DFT results

We ran GGA-PBEsol on a neutral N-site vacancy (V<sub>N</sub>) (next to 2 Ti and 4 Zr) in ordered Zr<sub>0.75</sub>Ti<sub>0.25</sub>N (Pm-3m) (32-atom cell, μ<sub>i</sub> = μ<sub>i</sub>(pure element)) and found that its formation energy is 3.22 eV.
When a neutral La-site vacancy (V<sub>La</sub>) in LaZn<sub>3</sub>Si<sub>2</sub> (P6/mmm) (36-atom cell, μ<sub>i</sub> = μ<sub>i</sub>(pure element)) is calculated with GGA-PBE (remark: doubtful: it includes the strain energy of another functional's geometry), the formation energy is 2.99 eV.
We ran SevenNet-l3i5 (machine-learned potential) on a neutral Zn-site vacancy (V<sub>Zn</sub>) in Cu<sub>2</sub>ZnPbS<sub>4</sub> (I-4) (32-atom cell, μ<sub>i</sub> = μ<sub>i</sub>(pure element)) and found that its formation energy is 2.60 eV.
When a neutral O-site vacancy (V<sub>O</sub>) (site 2 of 4) in ordered Mg<sub>2</sub>Ge<sub>0.5</sub>Si<sub>0.5</sub>O<sub>4</sub> (P3m1) (28-atom cell, μ<sub>i</sub> = μ<sub>i</sub>(pure element)) is calculated with GGA-PBEsol, the formation energy is 6.02 eV.
We ran SevenNet-l3i5 (machine-learned potential) on neutral O in an interstitial position (O<sub>i</sub>) in Si<sub>7</sub>C (Amm2) (32-atom host supercell, Si-rich regime) and found that its formation energy is -3.02 eV.
When a neutral La vacancy in LaNiBN (P4/nmm) (32-atom cell, from the pure elements) is calculated with AM05 (remark: doubtful: it includes the strain energy of another functional's geometry), the formation energy is 4.63 eV.
When neutral Li in an interstitial position (Li<sub>i</sub>) in Sn<sub>4</sub>Ge<sub>5</sub>Si<sub>5</sub> (P1) (28-atom cell, μ<sub>i</sub> = μ<sub>i</sub>(pure element)) is calculated with r²SCAN (remark: doubtful: it includes the strain energy of another functional's geometry), the formation energy is 0.32 eV.
We ran rev-vdW-DF2 on a neutral W vacancy (next to 8 W) in NbW4 (I4/mmm) (25-atom cell, W-rich) (remark: doubtful: it includes the strain energy of another functional's geometry) and found that its formation energy is 4.36 eV.
We ran PBEsol+D3 on a neutral Cs vacancy in Cs2SbCl6 (I41/amd) (36-atom cell, from the pure elements) (remark: doubtful: it includes the strain energy of another functional's geometry) and found that its formation energy is 5.36 eV.
We ran GGA-PBE on a neutral Ti-site vacancy (V<sub>Ti</sub>) in TiS<sub>2</sub> (I4<sub>1</sub>/amd) (24-atom host supercell, S-rich regime) (remark: doubtful: it includes the strain energy of another functional's geometry) and found that its formation energy is 3.36 eV.
We ran DFT-LDA on neutral H in an interstitial position (H<sub>i</sub>) in ordered MoS<sub>1.75</sub>Se<sub>0.25</sub> (P3m1) (48-atom cell, μ<sub>i</sub> = μ<sub>i</sub>(pure element)) (remark: doubtful: it includes the strain energy of another functional's geometry) and found that its formation energy is 1.31 eV.
When a neutral Sn-on-Si antisite in Sn3SiC4 (P-43m) (32-atom cell, from the pure elements) is calculated with PET-OMAD-S (machine-learned potential), the formation energy is 1.68 eV.